Calculations on INT2 for Si–N bond cleavage in SiF$_{3}$-NHCH$_{3}$ (SiCN cluster model) by aqueous OH⁻ (3 further explicit waters, etchant at 1 mol/L, associative path; at this point: adduct) with B3LYP-D4/C-PCM yield an interatomic distance r(Si-N) for the bond to the departing group of 1.733 Å, a Si–O bond distance (new bond) of 1.687 Å and an angle subtended at the central atom by the added group and the leaving group of 124 deg.
With HSE06 hybrid DFT, we obtain for a Zr atom occupying a Hf lattice site complexed with a Ta atom occupying a Hf lattice site in monoclinic hafnium oxide (charge 0, spin 1/2, about C1 symmetry, nucleus: Hf with 7 O at 2.04 to 2.26 Å, 3.29 Å from the atom with the most spin) a net unpaired spin inside the atomic Voronoi polyhedron of 0.001 electrons.
With G0W0@ωB97X-D3(BJ)//ωB97X-D3(BJ), we obtain for gaseous ZnEt(CF3) (name: ethyl(trifluoromethyl)zinc) (remark: not checked against measurements) an ionization energy of occupied level 2, counted from the highest, degenerate levels grouped of 11.9 eV, an ionization energy of occupied level 3, counted from the highest, degenerate levels grouped of 12.9 eV, an ionization energy of occupied level 4, counted from the highest, degenerate levels grouped of 13.2 eV, an ionization energy of occupied level 5, counted from the highest, degenerate levels grouped of 14.6 eV, an ionization energy of occupied level 6, counted from the highest, degenerate levels grouped of 14.9 eV and an ionization energy of occupied level 7, counted from the highest, degenerate levels grouped of 15.1 eV.
With r2SCAN meta-GGA, we obtain for interstitial O in the Σ9 (221)[1$\bar{1}$0] symmetric tilt GB of CsCl-structure NiAl (one solute atom per 0.74 nm²) (remark: not checked against measurements; the cut leaves faces that lie above the crystal's plain ones) a change in Griffith work of interfacial separation per solute atom (Rice-Wang, negative if embrittling), solute at the energetically preferred site on either fracture surface of -1.19 eV and a change in work of separation per unit area (solute at its most stable site on either fracture surface) of -0.26 J/m2.
Calculations on a S atom occupying a N lattice site complexed with a Li atom occupying an Al lattice site in w-aluminum nitride (charge +1, spin 1, about Cs symmetry, nucleus: Al with 4 N at 1.86 to 1.93 Å, 1.93 Å from the atom with the most spin, mean of 2 alike) with DD-PBE0 on HSE06 geometries yield a quadrupole coupling constant C$_{Q}$(²⁷Al) of 7.74 MHz and a net unpaired spin inside the atomic Voronoi polyhedron of 0.004 electrons.
Calculations on In2O3 (Ia-3) with As on 3.12% of the In sites (9.5×10²⁰ cm⁻³) (periodic array of neutral dopants, site beside 6 O, at the undoped r2SCAN lattice, site symmetry 1, no spin-orbit coupling) with LAK on r2SCAN geometries (remark: not checked against measurements; another form is close in energy, and other methods may prefer it) yield a ΔE$_{VBM}$ (doped minus undoped, host cores aligned) of 0.001 eV, a valence-band-edge spectral weight after doping of 91 % and an As character at the top of the valence band of 0.1 %.
With optB88-vdW//rev-vdW-DF2, we obtain for TiI4 adsorbed on Al-terminated γ-TiAl(110) precovered with 3.7 CH3CH(CH2)CH3 per nm² (1.37 nm² cell) (remark: the same calculation in rev-vdW-DF2 missed its lab check on clean surfaces; the surface itself rearranges; an adsorbed state may be short-lived; may include a further rebuilding of the surface) an E$_{ad}$ (negative = bound) of -0.98 eV.
With r2SCAN+rVV10, we obtain for the band of the Si-O stretch of O bonded to two Al and Si (one mode per cell) at the reacting site after the step O-H* + Si(nPr)Cl3 → O-Si(nPr)Cl2* + HCl on (0001)-oriented α-Al$_{2}$O$_{3}$ with a hydroxylated surface (15.3 bridging OH sites/nm²) (1.4 nm² cell) (remark: such values missed their lab check in r2SCAN+rVV10; the product may have lower forms) a harmonic wavenumber of 971 cm-1 and a harmonic frequency with H replaced by D of 958 cm-1.
Calculations on Ir diffusing by the vacancy mechanism in tungsten disilicide (space group I4/mmm) (on W's site, paired with a vacancy of W) with r2SCAN meta-GGA yield a QTAIM (Bader) net atomic charge of Ir at the saddle point of -1.56 e, an Ir magnetic moment at the saddle point of 0 μB, a relaxation volume ΔV$_{rel}$ at the transition state of 9.4 Å³, a minimum Ir-Si distance at the transition state of 2.46 Å and a minimum Ir-W distance at the transition state of 2.98 Å.
With RPBE ΔSCF on r2SCAN+rVV10 geometries, we obtain for a Cl atom (bonded to P) of intact adsorbed PCl3 on clean Ru(0001) (coverage 0.99 per nm²) (remark: its lab check passed, but had no case like this; at best metastable, as a reacted form is lower) a BE(Cl 2p3/2) relative to the Fermi edge with single-line experimental calibration of 199.04 eV.
With RPBE, we obtain for Mg diffusion along the Σ5(310)[001] symmetric tilt GB in bcc Mo (remark: the same calculation in r2SCAN missed its lab check; may depend on the cell's width) an activation energy for migration of the Mg interstitial or interstitialcy along [001] of 0.94 eV and an activation energy for migration of the Mg interstitial or interstitialcy along [1$\bar{3}$0] of 0.94 eV.
Calculations on the reaction Ge-Se + HBr → Ge-Br + H-Se of one molecule with one Ge-Se bond in amorphous GeSe$_{2}$ network (at one 2.5 Å bond picked for a low transition state, with the attacked Ge bonded to 3 Se, and the leaving Se to 2 Ge at an angle of 93° to the bond) with transition-state theory on r2SCAN+rVV10 (remark: not checked against measurements; a learned potential made the glass; no tunnelling or back reaction) yield a log₁₀ A (pre-exponential factor A in s⁻¹, with zero-point correction, 25 °C) of 12.7, a log10 of the rate constant in s⁻¹ from the pre-reaction complex at 400 °C of 7.8, a lg r at 400 °C (reaction frequency r per bond in s⁻¹, gas uptake equilibrated at 1 bar) of 4.0, a log₁₀ A (pre-exponential factor A in s⁻¹, with zero-point correction, 400 °C) of 12.2, a log10 of the rate constant in s⁻¹ from the pre-reaction complex at 900 °C of 9.5 and a lg r at 900 °C (reaction frequency r per bond in s⁻¹, gas uptake equilibrated at 1 bar) of 4.6.
With r2SCAN meta-GGA, we obtain for a Zn atom (bonded to 5 O; 3.82 Å from the defect) at an O vacancy (charge +2; the missing O was bonded to 2 In and 2 Zn; nearest metals In at 2.0 Å, In at 2.2 Å, Zn at 2.6 Å, Zn at 2.9 Å and Zn at 3.1 Å) in amorphous mixed oxide of indium, gallium and zinc in the atomic proportions 3:1:1 (remark: such values missed their lab check; a learned potential made the glass; includes a lasting rearrangement of the glass; the sign means little, as η is near 1) a C_Q (e²qQ/h) of ⁶⁷Zn of 13.8 MHz and an asymmetry η$_{Q}$ of the quadrupole coupling tensor of 0.93.
Calculations on the O vacancy complexed with a Ca atom occupying a Ga lattice site in beta-gallium oxide (space group C2/m) (charge +3, spin 1, on the Ga site with 4 O at a mean 1.84 Å and the O site with 3 Ga at a mean 1.91 Å, about C1 symmetry, nucleus: O with 3 Ga at 1.85 to 1.98 Å, 2.59 Å from the atom with the most spin) with HSE06 hybrid DFT yield an oxygen-17 hyperfine interaction tensor eigenvalue closest to zero of -2.74 MHz, a principal component of A(¹⁷O) with the second-largest magnitude of -2.85 MHz, a largest-magnitude principal value of the ¹⁷O hyperfine tensor of -30.5 MHz and a core-polarization contribution to the ¹⁷O isotropic hyperfine coupling constant of 7.78 MHz.
Calculations on an O atom (bonded to 1 In, 1 Ga and 1 Zn at 1.81 to 2.06 Å) in amorphous In-Ga-Zn oxide (In:Ga:Zn = 1:2:1) (defect-free, quenched sample 6) with LAK on r2SCAN geometries (remark: such values missed their lab check; a learned potential made the glass; the sign means little, as η is near 1) yield a C_Q(¹⁷O) of -4.59 MHz.
With DFT (PBEsol), we obtain for Sb substituting for Si at the coincidence interface of tetragonal MoSi$_{2}$(110) with Ru(0001) (one solute atom per 1.24 nm², matched at 7:19 surface cells, rotated by 4.2°, Ru strained by 1.6% and 1.3%) (remark: not checked against measurements; an idealized interface, with no sites tried inside the Ru) an impurity segregation energy at the most favourable site with respect to a substitutional lattice site in bulk MoSi$_{2}$ (negative = exothermic) of -0.46 eV.